Calculated properties

r2SCAN predicts that BaAgNpO₅ [C2/c] has an energy distance from the lowest conduction band to the next of 0.00 eV, a mh* of 4.0 m0, a hole density-of-states effective mass of 6.1 m0, an effective density of states for holes at T = 300 K of 3.8e+20 cm^-3 and a splitting of the top two valence bands of 0.04 eV.

r2SCAN predicts that K₂InNpO₆ [Fm3̄m] has an energy distance from the lowest conduction band to the next of 0.87 eV, a mh* of 2.5 m0, a hole density-of-states effective mass of 17 m0, an effective density of states for holes at T = 300 K of 1.7e+21 cm^-3 and a splitting of the top two valence bands of 0.00 eV.

r2SCAN predicts that TlAcUO6 [P-31c] has an energy distance from the lowest conduction band to the next of 0.00 eV, a mh* of 3.7 m0, a hole density-of-states effective mass of 7.0 m0, an effective density of states for holes at T = 300 K of 4.6e+20 cm^-3 and a splitting of the top two valence bands of 0.00 eV.

r2SCAN predicts that KPa(PO₄)₂ [P3̄] has an energy distance from the lowest conduction band to the next of 0.37 eV, a mh* of 4.0 m0, a hole density-of-states effective mass of 7.9 m0, an effective density of states for holes at T = 300 K of 5.6e+20 cm^-3 and a splitting of the top two valence bands of 0.00 eV.

r2SCAN gives Rb₂CeTeO₆ [Fm3̄m] an energy distance from the lowest conduction band to the next of 0.10 eV, a mh* of 2.1 m0, a hole density-of-states effective mass of 8.6 m0, an effective density of states for holes at T = 300 K of 6.4e+20 cm^-3 and a splitting of the top two valence bands of 0.00 eV.

r2SCAN predicts that CsK₂PaF₈ [I4̄m2] has an energy distance from the lowest conduction band to the next of 0.00 eV, a mh* of 20 m0, a hole density-of-states effective mass of 24 m0, an effective density of states for holes at T = 300 K of 3e+21 cm^-3 and a splitting of the top two valence bands of 0.01 eV.

r2SCAN predicts that NaTlCeF₆ [P3̄1c] has an energy distance from the lowest conduction band to the next of 0.00 eV, a mh* of 6.8 m0, a hole density-of-states effective mass of 6.3 m0, an effective density of states for holes at T = 300 K of 4e+20 cm^-3 and a splitting of the top two valence bands of 0.00 eV.

r2SCAN gives LaNpO₅ [C2/c] an energy distance from the lowest conduction band to the next of 0.00 eV, a mh* of 1.5 m0, a hole density-of-states effective mass of 4.0 m0, an effective density of states for holes at T = 300 K of 2e+20 cm^-3 and a splitting of the top two valence bands of 0.00 eV.

r2SCAN predicts that K₂Ce(PO₄)₂ [I4₁/amd] has an energy distance from the lowest conduction band to the next of 0.00 eV, a mh* of 2.5 m0, a hole density-of-states effective mass of 8.1 m0, an effective density of states for holes at T = 300 K of 5.8e+20 cm^-3 and a splitting of the top two valence bands of 0.00 eV.

r2SCAN predicts that Ba2SrUO6 [R-3] has an energy distance from the lowest conduction band to the next of 0.75 eV, a mh* of 2.8 m0, a hole density-of-states effective mass of 9.8 m0, an effective density of states for holes at T = 300 K of 7.7e+20 cm^-3 and a splitting of the top two valence bands of 0.00 eV.

r2SCAN predicts that NaLi₂LaCl₆ [R3] has an energy distance from the lowest conduction band to the next of 0.04 eV, a mh* of 7.4 m0, a hole density-of-states effective mass of 9.8 m0, an effective density of states for holes at T = 300 K of 7.7e+20 cm^-3 and a splitting of the top two valence bands of 0.01 eV.

r²SCAN+rVV10 gives LiLaCl4 [I41/a] an energy distance from the lowest conduction band to the next of 0.00 eV, a mh* of 4.6 m0, a hole density-of-states effective mass of 7.5 m0, an effective density of states for holes at T = 300 K of 5.2e+20 cm^-3 and a splitting of the top two valence bands of 0.00 eV.

r2SCAN predicts that Tl4UO2(CO3)3 [C2/c] has an energy distance from the lowest conduction band to the next of 0.00 eV, a mh* of 1.8 m0, a hole density-of-states effective mass of 1.8 m0, an effective density of states for holes at T = 300 K of 6.2e+19 cm^-3 and a splitting of the top two valence bands of 0.02 eV.

r2SCAN predicts that CeHgF₆ [Fm3̄m] has an energy distance from the lowest conduction band to the next of 0.25 eV, a mh* of 1.6 m0, a hole density-of-states effective mass of 13 m0, an effective density of states for holes at T = 300 K of 1.2e+21 cm^-3 and a splitting of the top two valence bands of 0.00 eV.

r2SCAN gives Sr₂CeF₈ [I4̄2m] an energy distance from the lowest conduction band to the next of 0.04 eV, a mh* of 11 m0, a hole density-of-states effective mass of 19 m0, an effective density of states for holes at T = 300 K of 2.1e+21 cm^-3 and a splitting of the top two valence bands of 0.00 eV.

r2SCAN gives Rb₂TiF₆ [P6₃mc] an energy distance from the lowest conduction band to the next of 0.00 eV, a mh* of 31 m0, a hole density-of-states effective mass of 30 m0, an effective density of states for holes at T = 300 K of 4.1e+21 cm^-3 and a splitting of the top two valence bands of 0.00 eV.